DFT results

Zr2Ir3In2 [R-3m, rhombohedral] / PBEsol / ΔEf: -0.61 eV atom⁻¹
PdAuBi6 [R-3, rhombohedral], neutral bismuth-on-gold antisite (Bi_Au), pure-element reservoirs, 32-atom supercell / r²SCAN+SOC (remark: doubtful: it includes the strain energy of another functional's geometry) / E_form: 0.53 eV
CaLa4Zn5(110) slab [P4/mmm, tetragonal], t_film = 10.4 Å / HSE06 (remark: doubtful: it includes the strain energy of another functional's geometry) / surface energy: 0.77 J/m2
CoNi5Ga2 [I4/mmm, tetragonal] / SCAN (remark: doubtful: it includes the strain energy of another functional's geometry) / energy of mixing ΔE_mix (reference states: Co3Ga and Ni3Ga, both in space group Pm-3m): 11.26 meV/atom